DFT-LDA run on Ti₃O (#167), in the Zr₃O lattice finished: N(E) within ~0.2 eV of EF = 0.809 states/eV per atom